{"compound": "gaseous B(iPr)Cl2⁻", "system": "doublet, anion of: dichloro(isopropyl)borane", "method": "ωB97X-D3(BJ)", "Hirshfeld charge on the B atom [e]": -0.11, "Hirshfeld charge on the isopropyl ligand [e]": -0.33, "Hirshfeld charge on each Cl atom [e]": -0.28, "Hirshfeld spin population on the B atom": 0.65, "Hirshfeld spin population on the isopropyl ligand": 0.14, "Hirshfeld spin population on each Cl atom": 0.11}
{"compound": "first transition state for Nb-O bond cleavage by HF with H3O⁺ in the Nb2O5 cluster model NbO(OH)2-ONbO(OH)2 in water", "system": "3 further explicit waters, etchant at 1 mol/L, its parts already together, a path on which the metal first binds the new group; at this point: Nb-F forms and H transfer", "method": "ωB97M-V/SMD//B3LYP-D4", "Nb-O Wiberg bond order (bond to the leaving group)": 0.46, "intrinsic atomic orbital charge on the central Nb [e]": 1.86, "intrinsic atomic orbital charge on the leaving O [e]": -0.78, "Nb-F Wiberg bond order (forming bond)": 0.15}
{"compound": "Hf(NEtMe)4 adsorbed on β-Si3N4(0001) with 6.0 OH and 6.0 NH per nm²", "system": "coverage 0.67 per nm², intact", "method": "r2SCAN+rVV10", "remark": "not checked against measurements; the surface is metastable, as it has a lower form; at best metastable, as a reacted form is lower in r2SCAN+rVV10", "adsorption energy (negative if bound) [eV]": -1.06}
{"compound": "diamond (C)", "system": "substitutional Er atom", "method": "G0W0@r2SCAN + r2SCAN relaxation energies", "remark": "not converged with the cell's size; an unsure finite-size correction; the host's gap may be too narrow; a doubtful quasiparticle; not checked against measurements; 4f levels left out", "transition level above valence band (+2/+1) [eV]": 0.49}
{"compound": "L12 NbRu3", "space_group": "Pm-3m", "system": "r2SCAN structure", "method": "r2SCAN + Boltzmann transport with a constant mean free path", "remark": "this method missed its lab check", "ordinary weak-field Hall coefficient at 295 K (negative if electron-like) [×10⁻¹⁰ m³/C]": 0.782}
{"compound": "clean Mo(110)", "system": "reaction Mo(CO)6 → Mo(CO)5* + CO* at a full inhibitor layer of HCOOH (bound by HCOOH → CHO2* + ½ H2; 7.2 per nm²), less one molecule per cell,, 1.54 nm² cell", "method": "rev-vdW-DF2//r2SCAN+rVV10", "remark": "not checked against measurements; the inhibitors move aside, over an unknown barrier", "reaction energy (from the separated reactants to the adsorbed products) [eV]": -1.00}
{"compound": "benzotriazole adsorbed on bare Si(100), with buckled dimers (p(2×2))", "system": "coverage 0.85 per nm², intact", "method": "r2SCAN+rVV10", "shortest bond from adsorbate C to surface Si [Å]": 1.97, "shortest bond from adsorbate N to surface Si [Å]": 1.90, "largest change in C-C bond length on adsorption [Å]": 0.192, "largest change in N-N bond length on adsorption [Å]": 0.036, "largest change in C-H bond length on adsorption [Å]": 0.017}
{"compound": "P21/c monoclinic phase of ZrO2 with Ti dopants occupying 37.5% of cation sites", "system": "stress-free, one quasi-random Zr20Ti12O64 cell", "method": "HSE06", "remark": "not checked against measurements", "theoretical band gap (counting any defect levels) [eV]": 4.53}
{"compound": "pyrrole adsorbed on bare NiSi(010), in the setting Pnma, whose b is the shortest axis", "system": "coverage 0.89 per nm², intact", "method": "vdW-DF2", "remark": "not checked against measurements; the thin slab distorts; the surface is metastable, as it has a lower form", "adsorption energy (negative if bound) [eV]": -0.56}
{"compound": "MoO2Br2(ads) on Si-terminated MoSi2(112), tetragonal phase", "method": "r2SCAN+rVV10//rev-vdW-DF2", "remark": "the same calculation in rev-vdW-DF2 missed its lab check on binding energies; some starts fell apart, so it may be short-lived", "harmonic free energy of adsorption at 10 Pa (200 °C) [eV]": -1.90, "harmonic free energy of adsorption at 10 Pa (300 °C) [eV]": -1.62, "harmonic free energy of adsorption at 10 Pa (400 °C) [eV]": -1.33}
{"compound": "a free-standing (011) film of 8 cation layers cut from polar orthorhombic (Pca21) Hf0.5Zr0.5O2", "system": "polar axis c, Hf and Zr in alternate planes, with 1 × (O replaced by 2 Cl) on each face per 37 Å² cell, faces named by its polarization as cut", "method": "r2SCAN+rVV10", "remark": "not checked against measurements; the film left that phase as it relaxed, and what it became depends on the search", "mean bond length of Cl bound to 1 cation (at the polarization's negative face) [Å]": 2.38, "mean Bader charge of Cl bound to 1 cation (at the polarization's negative face) [e]": -0.63, "mean bond length of Cl bound to 2 cations (at the polarization's negative face) [Å]": 2.74, "mean Bader charge of Cl bound to 2 cations (at the polarization's negative face) [e]": -0.70, "mean bond length of O bound to 3 cations (at the polarization's negative face) [Å]": 2.09, "mean Bader charge of O bound to 3 cations (at the polarization's negative face) [e]": -1.29}
{"compound": "bare MgO(100) surface", "system": "Si atom (bonded to 3 H and N, and to O of the surface) of intact adsorbed SiH3(NiPr2), coverage 0.71 per nm²", "method": "HSE06 ΔSCF on r2SCAN+rVV10 geometries", "remark": "not checked against measurements", "core-level Si 2p3/2 binding-energy shift (relative to Si bonded to 3 H and N in gaseous SiH3(NiPr2)) [eV]": -1.31}
{"compound": "amorphous Ga-Zn oxide (Ga:Zn = 1:2)", "system": "Zn atom (bonded to 4 O; 3.70 Å from the defect) at an O vacancy (charge 0; the missing O was bonded to 2 Ga and 2 Zn; nearest metals Ga at 1.6 Å, Ga at 1.7 Å, Zn at 2.6 Å, Zn at 2.8 Å and Zn at 3.3 Å)", "method": "HSE06 on r2SCAN geometries", "remark": "such values missed their lab check; a learned potential made the glass; includes a lasting rearrangement of the glass", "quadrupole coupling C_Q of ⁶⁷Zn [MHz]": 22.9}
{"compound": "amorphous In2O3 (a-In2O3)", "system": "O atom (bonded to 4 In; 3.14 Å from the defect) at an O vacancy (charge 0; the missing O was bonded to 3 In; nearest metals In at 1.9 Å, In at 2.4 Å, In at 3.1 Å, In at 3.7 Å and In at 3.8 Å)", "method": "r2SCAN", "remark": "such values missed their lab check; a learned potential made the glass; the structure isn't a minimum in HSE06; it may ionize in a larger cell; includes a lasting rearrangement of the glass", "quadrupole coupling C_Q of ¹⁷O [MHz]": -2.02, "field-gradient asymmetry η": 0.88}
{"compound": "reaction Ru(dmbd)(CO)3* + O* → Ru(CH3C(CH)C(CH2)CH3)(CO)3* + OH* on Ru(10-11)", "system": "dmbd: 2,3-dimethylbutadiene", "method": "r2SCAN+rVV10//rev-vdW-DF2", "remark": "this method puts whole depositions too far uphill", "reaction energy (each species adsorbed separately) [eV]": 0.10}
{"compound": "SiO2 film on the Si(001) substrate in model 2", "system": "Si atom (bonded to 2 O at 1.60 to 1.62 Å, 1 H at 1.65 Å and 1 Si at 2.26 Å; bonded to the added H; 0.5 Å into the amorphous SiO2 from the interface) at interstitial H (charge +1; 0.2 Å into the Si from the interface) in a stack", "method": "r2SCAN ΔSCF on HSE06 geometries", "remark": "atoms' shifts narrowly missed their lab check; one small model of the interface; includes a wider rearrangement of the stack; atoms move off their sites; the frozen core made Si's shifts 12% too large in test molecules; includes this model's interface dipole", "core-level Si 2p binding-energy shift (relative to the mean line inside the Si without the defect) [eV]": 3.02}